triclinic YZr4O9 (P1), substitutional sulfur on the oxygen site (SO) (site 4 of 9), 5.56% S doping / optB86b-vdW (remark: doubtful: the average over energy may be far from the value at the Fermi level itself, and can even change the other way) / density of states within about 0.4 eV of the Fermi energy: 0.238 states/eV per atom
Fe2P-type Pd2Ge, substitutional lead on the palladium site (PbPd) (11-fold site), 5.56% Pb doping / TM / density of states within about 0.4 eV of the Fermi energy: 0.262 states/eV per atom
4Hb-TaS2 (P63/mmc), Gd substituting for Ta (site 2 of 2), 25% Gd / LDA / density of states within about 0.4 eV of the Fermi energy: 0.653 states/eV per atom / spin polarization P close to the Fermi level: -1.25 % / total spin moment per cell: 6.99 μB / max. atomic spin moment ms: 7.167 μB
tetragonal Ca2Zn3Ga4Si (P-4m2), neutral gallium-on-zinc antisite defect (GaZn) (4-fold site), calculated in a cell of 30 atoms / r2SCAN+SOC / density of states within about 0.4 eV of the Fermi energy: 0.224 states/eV per atom
tetragonal Y5AgCu2 (I4/mcm), neutral yttrium-site vacancy (VY) (14-fold site), calculated in a cell of 32 atoms / HSE06 / density of states within about 0.4 eV of the Fermi energy: 0.912 states/eV per atom
monoclinic Ru2CuCo2 (Cm) / GAM / density of states within about 0.4 eV of the Fermi energy: 1.223 states/eV per atom / spin polarization P close to the Fermi level: -17.18 % / max. atomic spin moment ms: 1.819 μB
La3CoSn (Pm-3m) / r2SCAN / density of states within about 0.4 eV of the Fermi energy: 0.622 states/eV per atom
cubic Tl2VF6 (Fm-3m) / optB88-vdW / density of states within about 0.4 eV of the Fermi energy: 0.461 states/eV per atom / spin polarization P close to the Fermi level: 99.88 % / max. atomic spin moment ms: 0.927 μB
HfNi4Al3 (R-3m), Cd substituting for Al (8-fold site), 1 in 12 / r2SCAN+rVV10+SOC / density of states within about 0.4 eV of the Fermi energy: 0.483 states/eV per atom
Ra2YOsO6 (Fm-3m), N substituting for O, 1 in 18 / PBEsol (remark: not the ground state; doubtful: the moment doesn't fit the electron count, so bands are partly filled on this k-mesh) / density of states within about 0.4 eV of the Fermi energy: 0.297 states/eV per atom / spin polarization P close to the Fermi level: 10.88 % / total spin moment per cell: 4.507 μB / max. atomic spin moment ms: 1.365 μB
Sr2RuCoSi2 (P-4m2), neutral Si-on-Co antisite, 24-atom cell / PBEsol / density of states within about 0.4 eV of the Fermi energy: 0.647 states/eV per atom
monoclinic InAu2Sb (Pm), substitutional cadmium on the indium site (CdIn), site fraction 1/8 / v2-sregTM / density of states within about 0.4 eV of the Fermi energy: 0.403 states/eV per atom
Y8IrSi15 (P-6m2) / r2SCAN / density of states within about 0.4 eV of the Fermi energy: 0.384 states/eV per atom
Zr2Pt2Te2SSe5 (Pm) / vdW-DF-cx / density of states within about 0.4 eV of the Fermi energy: 0.181 states/eV per atom
TiMoS2Se2 (Pm), I substituting for S (site 3 of 4), 25% I / rVV10 / density of states within about 0.4 eV of the Fermi energy: 0.638 states/eV per atom
trigonal Nb6FeSn2 (P31m) / AM05 / density of states within about 0.4 eV of the Fermi energy: 0.804 states/eV per atom